Simulation summary

Ni5Sr2Zn5(021) surface (Cmmm, No. 65), non-spin-polarized by DFT-r2SCAN → surface energy per unit area 1.14 J/m2
NbSiZr(001) surface (I4/mmm, No. 139) by DFT-r2SCAN → surface energy per unit area 1.93 J/m2
Ag2BaMg10(001) surface (Fmmm, No. 69) by DFT-r2SCAN → surface energy per unit area 0.73 J/m2
AuPd7(110) surface (Fm-3m, No. 225) by DFT-r2SCAN → surface energy per unit area 1.71 J/m2
ZnBe2Te3 (Cc), (010) surface by r²SCAN+rVV10 → surface energy per unit area 0.52 J/m2
CaLa2O4 (Cmce), (100) surface by DFT-r2SCAN (remark: may be polar) → surface energy per unit area 1.71 J/m2
Be2GeP4Sn(121) surface (I-4, No. 82) by DFT-r2SCAN → surface energy per unit area 1.11 J/m2
Sc4Zn(40-1) surface (C2/m, No. 12) by DFT-PBEsol → surface energy per unit area 1.34 J/m2